Computed values

| compound | space group | system | theory | remark | result |
|---|---|---|---|---|---|
| BiNa$_{3}$O$_{4}$ | P2/c, monoclinic | (110) surface, 8.5 Å film | PBEsol | doubtful: the cell's symmetry or starting geometry may have kept it from a lower structure | surface energy 1.18 J/m2 |
| Ti2Ge | I4/mmm | (001) surface, 7.1 Å film | HSE06 | - | density of states within about 0.2 eV of the Fermi level 0.893 states/eV per atom |
| Zn3PBrI2 | Pm | Cd substituting for Zn (site 3 of 3), 1 in 12 | r²SCAN | - | lattice constant a 6.912 Å; lattice constant b 4.139 Å; lattice constant c 7.137 Å; mean distance from the doped site to its 2 nearest neighbours 2.481 Å; change in volume per atom 2.137 % |
| Hf$_{3}$SSe$_{2}$Te$_{3}$ | - | ultrathin sheet | HSE12 | - | electron affinity 4.55 eV |
| Fe$_{5}$Ni$_{2}$PdPt$_{2}$ | Pmmm, orthorhombic | - | EAM (force field) | without LO-TO splitting | top optical phonon 273 cm-1 |
| CrIr$_{5}$ | P4/mmm, tetragonal | (110) surface, 3.8 Å film | PBEsol | - | theoretical band gap 0.00 eV |
| Mg$_{3}$O$_{7}$Zn$_{4}$ | Imm2, orthorhombic | neutral missing Zn atom (site 2 of 2), 28-atom cell | r²SCAN | - | net spin moment of the cell 2 μB; largest spin moment on one atom 0.413 μB |
| Ga$_{2}$In$_{4}$SSe$_{5}$ | P3m1, trigonal | neutral Ga-on-In antisite defect (site 1 of 4), 36-atom cell, from the pure elements | SevenNet-0 (machine-learned potential) | doubtful: it includes the strain energy of another functional's geometry | defect formation energy -0.30 eV |
| Cl$_{2}$OPt$_{2}$ | I4$_{1}$/amd, tetragonal | - | PBEsol | - | energy of formation -0.30 eV/atom |
| B2 RuTi | Pm$\bar{3}$m, cubic | Pb on the Ru site, 1 in 16 | r²SCAN | - | lattice constant a 3.089 Å; mean distance from the doped site to its 8 nearest neighbours 2.780 Å; change in volume per atom 2.147 % |
| La2Pt3Ga4Al | P-4m2 | - | optPBE-vdW | - | density of states within about 0.4 eV of the Fermi level 0.581 states/eV per atom |
| F$_{7}$RbTl$_{2}$ | Cmmm, orthorhombic | - | PBEsol | - | mean electron mass 0.40 m_e |